Si(110), with one H on each top Si atom, after adsorbing 1.6 HF per nm², 1.25 nm² cell; r²SCAN+rVV10 (remark: a rebuilt layer, which a real surface needn't reach); mean Bader charge before the modification (surface Si bonded to 1 H of the added atoms): 0.67 e; mean Bader charge after the modification (surface Si bonded to 1 H of the added atoms): 1.36 e
palladium (111) surface, bare before adsorption, with 15.3 × 10¹⁴ O atoms/cm² adsorbed, 0.79 nm² slab cell; r²SCAN+rVV10 (remark: a rebuilt layer, which a real surface needn't reach; its electronic state is in doubt; r2SCAN+rVV10's magnetism here may be an artefact); mean Bader charge before the modification (surface Pd bonded to 1 O of the added atoms): 0.03 e; mean Bader charge after the modification (surface Pd bonded to 1 O of the added atoms): 0.22 e; mean length of the intact back bonds to Pd before the modification (surface Pd bonded to 1 O of the added atoms): 2.749 Å; mean length of the intact back bonds to Pd after the modification (surface Pd bonded to 1 O of the added atoms): 2.739 Å
β-Si3N4(10-10) (4.5 NH2/nm², 4.5 NH/nm²) after uptake of 6.0 HCl/nm², 1.32 nm² slab cell; r²SCAN+rVV10; mean Bader charge before the modification (surface N bonded to 1 H of the added atoms): -1.57 e; mean Bader charge after the modification (surface N bonded to 1 H of the added atoms): -1.47 e
restructured a-Ta2O5 with OH groups after adsorption of 3.1 HCl molecules per nm², 1.27 nm² slab cell; r²SCAN+rVV10 (remark: one patch of a glass that a learned potential made; the starting surface has a lower form); mean Bader charge before the modification (surface O bonded to 1 H of the added atoms): -1.19 e; mean Bader charge after the modification (surface O bonded to 1 H of the added atoms): -1.25 e; mean length of the intact back bonds to Ta before the modification (surface O bonded to 1 H of the added atoms): 1.948 Å; mean length of the intact back bonds to Ta after the modification (surface O bonded to 1 H of the added atoms): 2.103 Å
ruthenium (0001) surface, bare before adsorption, with 4.0 × 10¹⁴ I atoms/cm² adsorbed, 0.76 nm² slab cell; r²SCAN+rVV10; mean Bader charge before the modification (surface Ru bonded to 1 I of the added atoms): -0.06 e; mean Bader charge after the modification (surface Ru bonded to 1 I of the added atoms): 0.02 e; mean length of the intact back bonds to Ru before the modification (surface Ru bonded to 1 I of the added atoms): 2.656 Å; mean length of the intact back bonds to Ru after the modification (surface Ru bonded to 1 I of the added atoms): 2.661 Å
a-SiO2 (free OH termination) + 1.4 HF(ads)/nm² in a rearranged geometry, 1.45 nm² slab cell; r²SCAN+rVV10 (remark: a rebuilt layer, which a real surface needn't reach; one patch of a glass that a learned potential made); mean Bader charge before the modification (surface Si bonded to 1 F of the added atoms): 3.34 e; mean Bader charge after the modification (surface Si bonded to 1 F of the added atoms): 3.36 e; mean length of the intact back bonds to O before the modification (surface Si bonded to 1 F of the added atoms): 1.628 Å; mean length of the intact back bonds to O after the modification (surface Si bonded to 1 F of the added atoms): 1.622 Å
4H-SiC(000-1) with one H on each top C atom, after adsorbing 6.1 O per nm², 0.98 nm² slab cell; r²SCAN+rVV10 (remark: a rebuilt layer, which a real surface needn't reach; on the hexagonally stacked one of this polytype's two terraces; this coverage is unstable against its neighbours, or a lower structure was missed); mean Bader charge before the modification (lifted surface Si bonded to 3 O of the added atoms): 2.91 e; mean Bader charge after the modification (lifted surface Si bonded to 3 O of the added atoms): 3.17 e; mean length of the intact back bonds to C before the modification (lifted surface Si bonded to 3 O of the added atoms): 1.873 Å; mean length of the intact back bonds to C after the modification (lifted surface Si bonded to 3 O of the added atoms): 1.850 Å
initially bare (100) surface of ZrN after replacing 7.2 N per nm² with 2 O each, 0.84 nm² slab cell; r²SCAN+rVV10 (remark: a rebuilt layer, which a real surface needn't reach); mean Bader charge before the modification (surface Zr bonded to 1 O of the added atoms): 1.91 e; mean Bader charge after the modification (surface Zr bonded to 1 O of the added atoms): 2.06 e; mean length of the intact back bonds to N before the modification (surface Zr bonded to 1 O of the added atoms): 2.288 Å; mean length of the intact back bonds to N after the modification (surface Zr bonded to 1 O of the added atoms): 2.281 Å
initially bare In0.5Ga0.5As(110), after adsorbing 16.5 Cl per nm², 1.46 nm² cell; r²SCAN+rVV10 (remark: a rebuilt layer, which a real surface needn't reach; the alloy is an ordered stand-in); mean Bader charge before the modification (lifted surface As bonded to 2 Cl of the added atoms): -0.65 e; mean Bader charge after the modification (lifted surface As bonded to 2 Cl of the added atoms): 0.96 e
surface-hydroxylated bixbyite Y2O3(111) (3.1 × 10¹⁴ bridging OH/cm²) after HCl uptake of 3.1 × 10¹⁴ cm⁻², 1.94 nm² slab cell; r²SCAN+rVV10 (remark: a rebuilt layer, which a real surface needn't reach); mean Bader charge before the modification (surface O bonded to 1 H of the added atoms): -1.47 e; mean Bader charge after the modification (surface O bonded to 1 H of the added atoms): -1.36 e; mean length of the intact back bonds to Y before the modification (surface O bonded to 1 H of the added atoms): 2.227 Å; mean length of the intact back bonds to Y after the modification (surface O bonded to 1 H of the added atoms): 2.426 Å
gold (100) surface, bare before adsorption, with 8.9 × 10¹⁴ Cl atoms/cm² adsorbed, 1.34 nm² slab cell; r²SCAN+rVV10 (remark: a rebuilt layer, which a real surface needn't reach); mean Bader charge before the modification (lifted surface Au bonded to 4 Cl of the added atoms): -0.04 e; mean Bader charge after the modification (lifted surface Au bonded to 4 Cl of the added atoms): 0.85 e; mean length of the intact back bonds to Au before the modification (lifted surface Au bonded to 4 Cl of the added atoms): 2.898 Å; mean length of the intact back bonds to Au after the modification (lifted surface Au bonded to 4 Cl of the added atoms): 3.519 Å
diamond(111), with one H on each top C atom, after adsorbing 13.7 H per nm², 0.88 nm² slab cell; r²SCAN+rVV10 (remark: a rebuilt layer, which a real surface needn't reach); mean Bader charge before the modification (surface C bonded to 1 H of the added atoms): 0.01 e; mean Bader charge after the modification (surface C bonded to 1 H of the added atoms): 0.02 e; mean length of the intact back bonds to C before the modification (surface C bonded to 1 H of the added atoms): 1.539 Å; mean length of the intact back bonds to C after the modification (surface C bonded to 1 H of the added atoms): 1.534 Å
(001) face of fluorinated anatase TiO2 with terminal F at 4.7 nm⁻² and a HF coverage of 4.7 nm⁻², 1.28 nm² slab cell; r²SCAN+rVV10 (remark: a rebuilt layer, which a real surface needn't reach); mean Bader charge before the modification (surface Ti bonded to 2 F of the added atoms): 2.34 e; mean Bader charge after the modification (surface Ti bonded to 2 F of the added atoms): 2.43 e; mean length of the intact back bonds to O before the modification (surface Ti bonded to 2 F of the added atoms): 1.928 Å; mean length of the intact back bonds to O after the modification (surface Ti bonded to 2 F of the added atoms): 1.923 Å
initially bare tetragonal SrTiO3(001), TiO2-ended, after replacing 7.4 O per nm² by 2 F each, 1.21 nm² cell; r²SCAN+rVV10 (remark: a rebuilt layer, which a real surface needn't reach; the slab may be too thin); mean Bader charge before the modification (surface Sr bonded to 1 F of the added atoms): 1.62 e; mean Bader charge after the modification (surface Sr bonded to 1 F of the added atoms): 1.62 e; mean length of the intact back bonds to O before the modification (surface Sr bonded to 1 F of the added atoms): 2.699 Å; mean length of the intact back bonds to O after the modification (surface Sr bonded to 1 F of the added atoms): 2.720 Å
rearranged bare monoclinic ZrO2(001) after replacement of 5.6 O/nm² with 2 Cl each, 1.07 nm² slab cell; r²SCAN+rVV10 (remark: a rebuilt layer, which a real surface needn't reach); mean Bader charge before the modification (surface Zr bonded to 2 Cl of the added atoms): 2.61 e; mean Bader charge after the modification (surface Zr bonded to 2 Cl of the added atoms): 2.62 e; mean length of the intact back bonds to O before the modification (surface Zr bonded to 2 Cl of the added atoms): 2.154 Å; mean length of the intact back bonds to O after the modification (surface Zr bonded to 2 Cl of the added atoms): 2.118 Å
GaN(10-10), with one NH2 on each top Ga and one H on each top N, after adsorbing 1.0 HF per nm², 0.99 nm² cell; r²SCAN+rVV10; mean Bader charge before the modification (surface N bonded to 1 H of the added atoms): -1.31 e; mean Bader charge after the modification (surface N bonded to 1 H of the added atoms): -1.16 e
tantalum (110) surface, bare before adsorption, with 26.1 × 10¹⁴ O atoms/cm² adsorbed, 0.92 nm² slab cell; r²SCAN+rVV10 (remark: a rebuilt layer, which a real surface needn't reach); mean Bader charge before the modification (surface Ta bonded to 3 O of the added atoms): 0.01 e; mean Bader charge after the modification (surface Ta bonded to 3 O of the added atoms): 0.94 e; mean length of the intact back bonds to Ta before the modification (surface Ta bonded to 3 O of the added atoms): 2.841 Å; mean length of the intact back bonds to Ta after the modification (surface Ta bonded to 3 O of the added atoms): 2.946 Å
silver (100) surface, bare before adsorption, with 12.0 × 10¹⁴ F atoms/cm² adsorbed, 1.33 nm² slab cell; r²SCAN+rVV10 (remark: a rebuilt layer, which a real surface needn't reach); mean Bader charge before the modification (lifted surface Ag bonded to 5 F of the added atoms): -0.02 e; mean Bader charge after the modification (lifted surface Ag bonded to 5 F of the added atoms): 0.79 e; mean length of the intact back bonds to Ag before the modification (lifted surface Ag bonded to 5 F of the added atoms): 2.883 Å; mean length of the intact back bonds to Ag after the modification (lifted surface Ag bonded to 5 F of the added atoms): 3.235 Å
initially bare Ir(100), after adsorbing 6.8 S per nm², 1.18 nm² cell; r²SCAN+rVV10; mean Bader charge before the modification (surface Ir bonded to 2 S of the added atoms): -0.06 e; mean Bader charge after the modification (surface Ir bonded to 2 S of the added atoms): 0.13 e; mean length of the intact back bonds to Ir before the modification (surface Ir bonded to 2 S of the added atoms): 2.673 Å; mean length of the intact back bonds to Ir after the modification (surface Ir bonded to 2 S of the added atoms): 2.710 Å
initially bare GaAs(110), after adsorbing 3.0 Br per nm², 1.35 nm² cell; r²SCAN+rVV10 (remark: a rebuilt layer, which a real surface needn't reach); mean Bader charge before the modification (surface Ga bonded to 1 Br of the added atoms): 0.70 e; mean Bader charge after the modification (surface Ga bonded to 1 Br of the added atoms): 0.84 e; mean length of the intact back bonds to As before the modification (surface Ga bonded to 1 Br of the added atoms): 2.438 Å; mean length of the intact back bonds to As after the modification (surface Ga bonded to 1 Br of the added atoms): 2.430 Å
initially bare Cu(100), after adsorbing 3.9 F per nm², 1.01 nm² cell; r²SCAN+rVV10; mean Bader charge before the modification (surface Cu bonded to 1 F of the added atoms): -0.02 e; mean Bader charge after the modification (surface Cu bonded to 1 F of the added atoms): 0.28 e; mean length of the intact back bonds to Cu before the modification (surface Cu bonded to 1 F of the added atoms): 2.499 Å; mean length of the intact back bonds to Cu after the modification (surface Cu bonded to 1 F of the added atoms): 2.542 Å
O adsorbed at 7.2 per nm² on H-terminated Ge(111) (one H on each top Ge), 1.25 nm² slab cell; r²SCAN+rVV10; mean Bader charge before the modification (surface Ge bonded to 1 O of the added atoms): 0.31 e; mean Bader charge after the modification (surface Ge bonded to 1 O of the added atoms): 0.67 e; mean length of the intact back bonds to Ge before the modification (surface Ge bonded to 1 O of the added atoms): 2.438 Å; mean length of the intact back bonds to Ge after the modification (surface Ge bonded to 1 O of the added atoms): 2.433 Å